Calculated properties

The (101) surface plane of tetragonal AlCuGa [P4/nmm] (9.9 Å film) was studied in DFT (r2SCAN), where its electron work function equals 4.23 eV.

Within r2SCAN+SOC, the (10-10) surface of AgF [P63/mmc] (13.2 Å film) (remark: doubtful) is found to have an electron work function of 5.32 eV.

The (110) surface plane of tetragonal AuCu2Rh [P4/mmm] (7.8 Å film) was studied in DFT (PBEsol), where its electron work function equals 5.09 eV.

The (100) surface plane of tetragonal HfSiTa [P4/nmm] (7.6 Å film) was studied in HISS, where its electron work function equals 4.31 eV.

The (110) surface of MoRu2Si [P4/mmm] (4.0 Å film) was studied in hybrid DFT (HSE06), where its electron work function equals 4.71 eV.

Within vdW-DF2, the (100) surface plane of monoclinic CuGaPt4 [C2/m] (5.5 Å film) is found to have an electron work function of 5.58 eV.

The (11-20) surface plane of trigonal Au2Ga2SnSr [P-3m1] (9.0 Å film) was studied in DFT (PBEsol), where its electron work function equals 3.84 eV.

The (10-10) surface plane of hexagonal Al2Ti [P6_3/mmc] (8.8 Å film) was studied in DFT (r2SCAN), where its electron work function equals 4.09 eV.

Within DFT (r2SCAN), the (311) surface plane of L12 Pd3Ti (5.8 Å film) is found to have an electron work function of 4.37 eV.

Within DFT (PBEsol), the (110) surface of Mg5ZnGa4 [P4/mmm] (7.0 Å film) (remark: doubtful: the cells may differ in a second way, such as a distortion that only some of them made, so their differences needn't come from the stated change) is found to have an electron work function of 4.01 eV.

The (110) surface plane of tetragonal HfPd2Ti3 [P4mm] (8.8 Å film) was studied in DFT (r2SCAN), where its electron work function equals 3.97 eV.

Within DFT (r2SCAN), the (010) surface of Ti4TaMn [C2/m] (4.4 Å film) is found to have an electron work function of 4.20 eV.